DFT results

Q: What does HSE06, on the structure from r²SCAN+U, of the electrons alone, at long wavelengths give for FeB2O4 [I-42d]?
A: The refractive index is 1.737 and the birefringence is 0.020.

Task: estimate the r²SCAN, of the electrons alone, at long wavelengths result for W3Si2O13 [R-3].
Answer: refractive index 2.123 and birefringence 0.328

Task: estimate the HSE06, of the electrons alone, at long wavelengths result for Ba4Mg2B3C9O15N9 [R3].
Answer: refractive index 1.752 and birefringence 0.253

Task: estimate the PBEsol+U, of the electrons alone, at long wavelengths result for MnTa2O6 [P42/mnm].
Answer: refractive index 2.389 and birefringence 0.029
As measured, MnTa2O6 (manganotantalite, Pbcn) has a size of the birefringence of 0.15 (single crystal, at 589 nm).

Q: What does r²SCAN0, of the electrons alone, at long wavelengths give for La3Re5O22 [R-3]?
A: The refractive index is 1.790 and the birefringence is 0.081.

Q: What does HSE06, on the structure from r²SCAN+U, of the electrons alone, at long wavelengths give for CrVO4 [Pmn21]?
A: The refractive index is 2.640 and the birefringence is 0.345.

Task: estimate the r²SCAN, of the electrons alone, at long wavelengths result for K3Y2ScS6 [C2/m].
Answer: refractive index 2.153 and birefringence 0.281

Q: What does HSE06, of the electrons alone, at long wavelengths give for Mg2GaAl3C4 [P-3m1]?
A: The refractive index is 2.727 and the birefringence is 0.173.

Q: What does HSE06, on the structure from r²SCAN+U, of the electrons alone, at long wavelengths give for Ni3Pt3Rh4Ir2O18 [P3]?
A: The refractive index is 2.929 and the birefringence is 0.060.

Q: What does r²SCAN+U, of the electrons alone, at long wavelengths give for Nb2Mo3O14 [P2_1/m]?
A: The refractive index is 2.228 and the birefringence is 0.268.

Task: estimate the r²SCANh, of the electrons alone, at long wavelengths result for CaTiO3 [Pbcm].
Answer: refractive index 2.239 and birefringence 0.042
Experiment gives CaTiO3 (perovskite, Pnma) a refractive index of 2.38 (at 589 nm, single value). Experiment gives CaTiO3 (perovskite, orthorhombic, Pnma) a size of the birefringence of 0.002 (single crystal, at 589 nm).

Task: estimate the r²SCANh, of the electrons alone, at long wavelengths result for Sm4Si2O7Te3 [I4_1/amd].
Answer: refractive index 2.428 and birefringence 0.042

Task: estimate the HSE06, on the structure from r²SCAN, of the electrons alone, at long wavelengths result for Ba3Sc2IrO9 [P-3m1].
Answer: refractive index 2.295 and birefringence 0.018

Task: estimate the r²SCAN, of the electrons alone, at long wavelengths result for Sr17LaCoTi6Ge2O36 [I4mm].
Answer: refractive index 2.140 and birefringence 0.095

Task: estimate the r²SCAN, of the electrons alone, at long wavelengths result for ZrTiNb2O6N2 [P-1].
Answer: refractive index 2.710 and birefringence 0.179

Q: What does r²SCAN0, of the electrons alone, at long wavelengths give for Hf2ZrO6 [I4/m]?
A: The refractive index is 1.795 and the birefringence is 0.167.

Q: What does PBEsol, of the electrons alone, at long wavelengths give for silica [Ia-3d]?
A: The refractive index is 1.514 and the birefringence is 0.000.
As measured, SiO2 (amorphous) has a refractive index of 1.458 (fibre core). As measured, SiO2 (quartz (amethyst), P3121) has a size of the birefringence of 0.009 (single crystal).

Q: What does HSE06, on the structure from r²SCAN+U, of the electrons alone, at long wavelengths give for Na2CuTiO4 [P-1]?
A: The refractive index is 1.986 and the birefringence is 0.445.

Q: What does HSE06, on the structure from r²SCAN, of the electrons alone, at long wavelengths give for YTiRuO6 [P2_1/m]?
A: The refractive index is 2.300 and the birefringence is 0.285.

Q: What does r²SCAN, of the electrons alone, at long wavelengths give for RbTiO(NO3)3 [P2_1]?
A: The refractive index is 1.627 and the birefringence is 0.076.

Q: What does HSE06, on the structure from r²SCAN+U, of the electrons alone, at long wavelengths give for Cr4Ti5GeO18 [P1]?
A: The refractive index is 2.293 and the birefringence is 0.156.

Task: estimate the r²SCANh, of the electrons alone, at long wavelengths result for Sn3GeS4 [R3].
Answer: refractive index 3.119 and birefringence 0.095

Q: What does HSE06, on the structure from r²SCAN+U, of the electrons alone, at long wavelengths give for CaBiFeTiO6 [R3]?
A: The refractive index is 2.384 and the birefringence is 0.165.

Task: estimate the PBEsol, of the electrons alone, at long wavelengths result for TaOBr3 [P21/m].
Answer: refractive index 1.904 and birefringence 0.289